DFT results

compound, space group, method, calculated band-gap energy [eV], observed
monoclinic NaSbP2S6, "P21, #4", HSE06, 3.04, -
TlF, Pbcm, G0W0 with spin-orbit coupling, 4.60, -
trigonal CaLa2GeCl4, "P-3m1, #164", HSE06, 0.69, -
tetragonal potassium cadmium iodide KCdI, "P4/nmm, #129", HSE06, 3.17, -
hexagonal protactinium platinum phosphide PaPtP, "P63/mmc, #194", PBEsol, 0.00, -
BaZrCl6, R-3, HSE06, 4.92, -
rhombohedral indium gallium oxide InGaO3, "R3c, #161", HSE06, 3.48, "InGaO3 (β-Ga2O3 type, C2/m): band gap = 3.3 eV (approximate)"
orthorhombic nickel manganese oxide Ni3MnO4, "Cmmm, #65", HSE06, 3.21, -
tetragonal GaAlTeO6, "P42nm, #102", HSE06, 3.84, -
monoclinic HgGaBSe4, "Pc, #7", r2SCAN+rVV10, 1.65, -
AgScCl4, P2/c, HSE06, 3.86, -
Sn3I8Cl12, C2, HSE06, 1.72, -
SrAuGe, P-6m2, PBE, 0.00, -
Rb2O2·2H2O, Immm, HSE06, 4.79, -
tetragonal AlPS4, "I-4, #82", HSE06, 3.38, -
InCl, Cmcm, HSE06, 1.44, -
orthorhombic bismuth protactinium oxide BiPaO4, "Pnna, #52", HSE06, 4.86, -
Ruddlesden-Popper Ba2SnO4, "I4/mmm, #139", an optimally tuned hybrid with spin-orbit coupling, 5.11, -
double perovskite Cs2AgInF6, Fm-3m, HSE06, 4.30, -
hexagonal potassium silver telluride KAgTe, "P63/mmc, #194", DD-r2SCANH with spin-orbit coupling, 1.60, -
orthorhombic K3Y(BO3)2, "Pnnm, #58", GW (G0W0@r2SCAN), 6.01, -
orthorhombic Cs2GeBrCl3, "Aem2, #39", HSE06, 2.33, -
monoclinic LiZn2O(BO3), "Pc, #7", GW (G0W0@r2SCAN), 5.17, -
tetragonal lanthanum magnesium oxide La2MgO4, "P42/ncm, #138", HSE06, 4.63, -